[PET-OMat-S (machine-learned potential)] Fe2MgO3 [C2/m], under 1.5 GPa (remark: not the ground state; doubtful): highest zone-centre vibration of the computed cell = 516.9 cm⁻¹
[DFT-r2SCAN] NaAlSnPbO6 [R3]: highest zone-centre vibration of the computed cell = 687.2 cm⁻¹, energy of mixing from NaAlPb2O6 and NaAlSn2O6 in the R3 structure = -7.295 meV/atom
[PET-OMAD-S (machine-learned potential)] CdZnSrGeSi [C2]: highest zone-centre vibration of the computed cell = 338.1 cm⁻¹
[SevenNet-0 (machine-learned potential)] MgSiSe3 [R-3]: highest zone-centre vibration of the computed cell = 346.7 cm⁻¹
[SevenNet-l3i5 (machine-learned potential)] CuGaSeTe [I212121]: highest zone-centre vibration of the computed cell = 211.2 cm⁻¹
[PET-OMat-S (machine-learned potential)] Cu2Co3W [P4/mmm]: highest zone-centre vibration of the computed cell = 263.2 cm⁻¹
[optPBE-vdW] GaHg2AgS4 [I-42m]: highest zone-centre vibration of the computed cell = 307.6 cm⁻¹
[r²SCAN+rVV10] ordered GaSi0.5Ge0.5Te [Cm]: highest zone-centre vibration of the computed cell = 400.9 cm⁻¹, energy of mixing from GaGeTe and GaSiTe in the R-3m structure = 1.567 meV/atom